Calculated properties

Sn on Si's site next to interstitial Cu in α-quartz SiO2 in P3221 (charge 0, spin 1/2, about C1 symmetry, nucleus: O with 2 Si at 1.61 to 1.62 Å, 3.2 Å from the atom with the most spin) was studied in hybrid DFT (HSE06) (remark: this charge is never the stable one), where its ¹⁷O HFC principal value A_ii (lowest in magnitude) equals -30.0 MHz, its ¹⁷O A-tensor eigenvalue of intermediate magnitude equals -30.0 MHz, its ¹⁷O principal hyperfine coupling constant (largest in magnitude) equals -40.8 MHz and its core correction A_1c to the ¹⁷O Fermi-contact hyperfine coupling equals 2.19 MHz.
In on the Zr site in monoclinic O2Zr in P21/c (charge +1, spin 1, about C1 symmetry, nucleus: O with 3 Zr at 2.05 to 2.18 Å, 2.7 Å from the atom with the most spin) was studied in hybrid DFT (HSE06) (remark: a lower, rearranged state exists), where its ¹⁷O HFC principal value A_ii (lowest in magnitude) equals 0.02 MHz, its ¹⁷O A-tensor eigenvalue of intermediate magnitude equals 0.26 MHz, its ¹⁷O principal hyperfine coupling constant (largest in magnitude) equals -18.1 MHz and its core correction A_1c to the ¹⁷O Fermi-contact hyperfine coupling equals 5.13 MHz.
Within hybrid DFT (HSE06), the Ti-N pair (Ti_Hf–N_O) in baddeleyite-type HfO2 (charge 0, spin 1/2, on the O site with 3 Hf at a mean 2.08 Å, about C1 symmetry, nucleus: O with 3 Hf at 2.13 to 2.22 Å and 1 Ti at 2.29 Å, 2.89 Å from the atom with the most spin) (remark: this charge is never the stable one) is found to have a ¹⁷O HFC principal value A_ii (lowest in magnitude) of -4.84 MHz, a ¹⁷O A-tensor eigenvalue of intermediate magnitude of -4.93 MHz, a ¹⁷O principal hyperfine coupling constant (largest in magnitude) of -13.9 MHz and a core correction A_1c to the ¹⁷O Fermi-contact hyperfine coupling of 2.19 MHz.
Within hybrid DFT (HSE06), the Zn-F pair (Zn_Al–F_O) in alpha-Al2O3 in R-3c (charge -1, spin 1/2, about C1 symmetry, nucleus: O with 4 Al at 1.85 to 2.02 Å, 3.1 Å from the atom with the most spin) (remark: this charge is never the stable one) is found to have a ¹⁷O HFC principal value A_ii (lowest in magnitude) of -107 MHz, a ¹⁷O A-tensor eigenvalue of intermediate magnitude of -107 MHz, a ¹⁷O principal hyperfine coupling constant (largest in magnitude) of -126 MHz and a core correction A_1c to the ¹⁷O Fermi-contact hyperfine coupling of 3.11 MHz.
The Sc-Al pair (Sc_Hf–Al_Zr) in HfO4Zr in Pc (polar orthorhombic phase, Hf and Zr in alternate (001) planes, charge -1, spin 1/2, about C1 symmetry, nucleus: O with 1 Al at 1.94 Å, 1 Sc at 2.41 Å and 1 Zr at 2.41 Å, with the most spin) was studied in hybrid DFT (HSE06) (remark: this charge is never the stable one), where its ¹⁷O HFC principal value A_ii (lowest in magnitude) equals 76.2 MHz, its ¹⁷O A-tensor eigenvalue of intermediate magnitude equals 76.9 MHz, its ¹⁷O principal hyperfine coupling constant (largest in magnitude) equals -306 MHz and its core correction A_1c to the ¹⁷O Fermi-contact hyperfine coupling equals 109 MHz.
The La-F pair (La_Zr–F_O) in zircon-type O4SiZr (charge -1, spin 1/2, about Cs symmetry, nucleus: O with 1 Si at 1.62 Å and 2 Zr at 2.06 to 2.35 Å, 2.35 Å from the atom with the most spin) was studied in hybrid DFT (HSE06) (remark: this charge is never the stable one), where its ¹⁷O HFC principal value A_ii (lowest in magnitude) equals -0.85 MHz, its ¹⁷O A-tensor eigenvalue of intermediate magnitude equals 2.05 MHz, its ¹⁷O principal hyperfine coupling constant (largest in magnitude) equals 2.35 MHz and its core correction A_1c to the ¹⁷O Fermi-contact hyperfine coupling equals 0.22 MHz.
Within hybrid DFT (HSE06), the H-La pair (H_i–La_Hf) in HfO4Si in I41/amd (charge +1, spin 1/2, about C1 symmetry, nucleus: O with 1 Si at 1.66 Å and 2 Hf at 2.19 to 2.30 Å, 2.24 Å from the atom with the most spin) (remark: the defect's images may have set the spin's place) is found to have a ¹⁷O HFC principal value A_ii (lowest in magnitude) of 2.96 MHz, a ¹⁷O A-tensor eigenvalue of intermediate magnitude of 4.42 MHz, a ¹⁷O principal hyperfine coupling constant (largest in magnitude) of -174 MHz and a core correction A_1c to the ¹⁷O Fermi-contact hyperfine coupling of 50.0 MHz.
Within hybrid DFT (HSE06), the Li-Be pair (Li_i–Be_Ga) in monoclinic Ga2O3 (charge +1, spin 1/2, on the Ga site with 4 O at a mean 1.84 Å, about Cs symmetry, nucleus: O with 1 Li at 1.97 Å and 2 Ga at 2.07 to 2.08 Å, with the most spin) is found to have a ¹⁷O HFC principal value A_ii (lowest in magnitude) of 79.2 MHz, a ¹⁷O A-tensor eigenvalue of intermediate magnitude of 80.5 MHz, a ¹⁷O principal hyperfine coupling constant (largest in magnitude) of -300 MHz and a core correction A_1c to the ¹⁷O Fermi-contact hyperfine coupling of 108 MHz.
Within hybrid DFT (HSE06), the N-N pair (N_O–N_O) in anatase O2Ti in I41/amd (charge +1, spin 1/2, about Cs symmetry, nucleus: O with 3 Ti at 1.84 to 1.95 Å, 2.63 Å from the atom with the most spin) (remark: this charge is never the stable one) is found to have a ¹⁷O HFC principal value A_ii (lowest in magnitude) of 0.36 MHz, a ¹⁷O A-tensor eigenvalue of intermediate magnitude of 1.29 MHz, a ¹⁷O principal hyperfine coupling constant (largest in magnitude) of -3.17 MHz and a core correction A_1c to the ¹⁷O Fermi-contact hyperfine coupling of 0.96 MHz.
The vacancy-Sc pair (v_Mg–Sc_Mg) in MgO in Fm-3m (charge +1, spin 1, about C2v symmetry, nucleus: O with 6 Mg at 2.08 to 2.14 Å, 2.94 Å from the atom with the most spin, mean of 4 alike) was studied in hybrid DFT (HSE06) (remark: HSE06, which gave the structure, may spread the hole too far), where its ¹⁷O HFC principal value A_ii (lowest in magnitude) equals 1.48 MHz, its ¹⁷O A-tensor eigenvalue of intermediate magnitude equals 1.51 MHz, its ¹⁷O principal hyperfine coupling constant (largest in magnitude) equals -6.13 MHz and its core correction A_1c to the ¹⁷O Fermi-contact hyperfine coupling equals 2.03 MHz.
Os on Zn's site in wurtzite ZnO in P63mc (charge +3, spin 1/2, about Cs symmetry, nucleus: O with 1 Os at 2.02 Å and 3 Zn at 2.06 to 2.08 Å, 2.02 Å from the atom with the most spin) was studied in hybrid DFT (HSE06), where its ¹⁷O HFC principal value A_ii (lowest in magnitude) equals 4.61 MHz, its ¹⁷O A-tensor eigenvalue of intermediate magnitude equals 6.34 MHz, its ¹⁷O principal hyperfine coupling constant (largest in magnitude) equals -23.4 MHz and its core correction A_1c to the ¹⁷O Fermi-contact hyperfine coupling equals 6.48 MHz.
Ni on the Y site in cubic O3Y2 in Ia-3 (charge 0, spin 1/2, on the Y site with 6 O at a mean 2.28 Å, about Ci symmetry, nucleus: O with 3 Y at 2.20 to 2.25 Å and 1 Ni at 2.33 Å, 2.33 Å from the atom with the most spin, mean of 2 alike) was studied in hybrid DFT (HSE06), where its ¹⁷O HFC principal value A_ii (lowest in magnitude) equals -23.1 MHz, its ¹⁷O A-tensor eigenvalue of intermediate magnitude equals -23.3 MHz, its ¹⁷O principal hyperfine coupling constant (largest in magnitude) equals -57.3 MHz and its core correction A_1c to the ¹⁷O Fermi-contact hyperfine coupling equals 8.77 MHz.
Os on Ge's site in rutile GeO2 in P42/mnm (charge +1, spin 3/2, about D2h symmetry, nucleus: O with 2 Ge at 1.89 Å and 1 Os at 1.94 Å, 1.94 Å from the atom with the most spin, mean of 2 alike) was studied in hybrid DFT (HSE06) (remark: the ground state is unsure), where its ¹⁷O HFC principal value A_ii (lowest in magnitude) equals 1.74 MHz, its ¹⁷O A-tensor eigenvalue of intermediate magnitude equals 4.90 MHz, its ¹⁷O principal hyperfine coupling constant (largest in magnitude) equals -8.39 MHz and its core correction A_1c to the ¹⁷O Fermi-contact hyperfine coupling equals 3.62 MHz.
Within hybrid DFT (HSE06), Cr on the Sn site in cassiterite (O2Sn) (charge -1, spin 3/2, about D2h symmetry, nucleus: O with 3 Sn at 2.06 to 2.07 Å, 4.27 Å from the atom with the most spin, mean of 8 alike) is found to have a ¹⁷O HFC principal value A_ii (lowest in magnitude) of -0.11 MHz, a ¹⁷O A-tensor eigenvalue of intermediate magnitude of -0.14 MHz, a ¹⁷O principal hyperfine coupling constant (largest in magnitude) of -0.60 MHz and a core correction A_1c to the ¹⁷O Fermi-contact hyperfine coupling of 0.02 MHz.
Co on the La site in A-La2O3 (charge -2, spin 1, about C1 symmetry, nucleus: O with 1 Co at 1.91 Å and 3 La at 2.39 to 2.43 Å, 1.91 Å from the atom with the most spin, mean of 2 alike) was studied in hybrid DFT (HSE06), where its ¹⁷O HFC principal value A_ii (lowest in magnitude) equals -0.65 MHz, its ¹⁷O A-tensor eigenvalue of intermediate magnitude equals 1.17 MHz, its ¹⁷O principal hyperfine coupling constant (largest in magnitude) equals -5.43 MHz and its core correction A_1c to the ¹⁷O Fermi-contact hyperfine coupling equals 1.21 MHz.